First-principles data

According to r2SCAN+rVV10, Ba1 F12 P2 [P-1] has a formation energy of -3.2 eV atom⁻¹. At the r2SCAN+rVV10 level, Cs1 K1 Te3 [Cmc21] shows a formation energy of -0.9 eV atom⁻¹. At the r2SCAN+U level, Co1 F6 Nb1 [P-1] shows a formation energy of -2.9 eV atom⁻¹. At the r²SCAN level, La1 O6 Ta3 [Immm] shows a formation energy of -2.9 eV atom⁻¹. According to GGA-PBE, As1 La1 Nd1 Te1 [P21/m] has a formation energy of -1.6 eV atom⁻¹. At the r²SCAN level, O3 Ti2 [Fddd] shows a formation energy of -3.1 eV atom⁻¹. Experimentally, O3 Ti2 (R-3c) has a formation enthalpy of -1518 kJ/mol, or -3.147 eV/atom (298 K). At the r²SCAN level, Ni2 Re3 V1 [Pm] (spin-restricted) shows a formation energy of -0.1 eV atom⁻¹. According to GGA-PBEsol, B4 Co4 Y1 [P42/nmc] has a formation energy of -0.6 eV atom⁻¹. According to GGA-PBE, LiTaW3B5 [P-1] has a formation energy of -0.4 eV atom⁻¹. At the r²SCAN level, CsSr(N3)3 [C2/c] shows a formation energy of -0.2 eV atom⁻¹. According to r2SCAN+rVV10, Ba1 H1 P1 [P21/m] has a formation energy of -0.9 eV atom⁻¹. At the GGA-PBE level, F3 Na1 Pd1 [Cmcm] shows a formation energy of -1.8 eV atom⁻¹.